Calculated properties

Crystal	Symmetry	Case	Method	Remark	Result	experiment
orthorhombic Si2 Ti1 Zr1	Pmn21, orthorhombic	+1% biaxial strain in the (001) plane	DFT-PBE	-	volume 16.6 Å³ per atom	-
orthorhombic Ge3 Na1 P3	Pmc21, orthorhombic	-3% biaxial strain in the (001) plane	DFT-PBE	-	mean electron effective mass 0.37 electron masses	-
rhombohedral Mg3 Pb1 S4	R3m, rhombohedral	at 1 GPa	MACE-MPA-0 (machine-learned potential)	-	volume 25.5 Å³ per atom	-
MoVS4	P-6m2	-	DFT (LDA)	-	net magnetic moment 0.08 μB per atom	-
hexagonal Mo1 N2 Ti1	P-6m2, hexagonal	-	rSCAN	-	density of states within about 0.2 eV of the Fermi level 0.558 states/eV per atom; mean Fermi velocity 2.667 10⁵ m/s	-
SrTiO3	R3m	+2.25% biaxial strain in the (11-20) plane, other dimensions held	DFT (LDA)	doubtful: the cells may differ in a second way, such as a distortion that only some of them made, so their differences needn't come from the stated change	energy relative to the unstrained cell 13.57 meV/atom	-
tetragonal Cd1 Pb1 Te2	P4/mmm, tetragonal	at 1.5 GPa	DFT-PBEsol	-	volume 30.4 Å³ per atom	-
CuI	P4/nmm	+2% uniaxial strain along [110], other dimensions held	r²SCAN+rVV10	-	lowest optical phonon at the zone centre (negative if imaginary) -58.30 cm⁻¹	-
TaNbP2	P1	-	DFT-PBEsol	-	energy relative to the C2 order -0.276 meV/atom	-
Pb2CoSe2Te	P3m1	-	MACE-MPA-0 (machine-learned potential)	without LO-TO splitting	highest zone-center phonon frequency 178 cm⁻¹	-
rhombohedral Br1 Cl1 Li1 Na1	R3m, rhombohedral	at 1 GPa	DFT (LDA)	-	volume 19.1 Å³ per atom	-
defect chalcopyrite CdGa2S4	-	+1.5% uniaxial strain along [100]	PET-MAD-S 1.6 (machine-learned potential)	-	energy relative to the unstrained cell 0.612 meV/atom; uniaxial stress, positive in tension 0.605 GPa	-
trigonal S2 Se1 Te3 Zn6	P31m, trigonal	+0.8% biaxial strain in the (0001) plane	DFT-PBEsol	without LO-TO splitting	highest zone-center phonon frequency 299 cm⁻¹	-
perovskite NaZnF3	-	+1.5% biaxial strain in the (001) plane	CHGNet 0.3.0 (machine-learned potential)	-	energy relative to the unstrained cell 1.923 meV/atom; mean in-plane stress, positive in tension 1.635 GPa	-
Ge1 S1	-	free-standing 2D crystal, on the lattice of GeSe	DFT-PBE	-	ionization potential 5.25 eV	-
BiFeO3	R3m	-	DFT-r2SCAN	-	density 7.874 g/cm³; mean distance to the nearest neighbour 1.969 Å; lattice constant a 5.644 Å; lattice constant c 7.175 Å; mean distance from the Fe site to its 6 nearest neighbours 2.048 Å	BiFeO3 (perovskite, R3c): density = 8.331 g/cm³ (from unit-cell volume)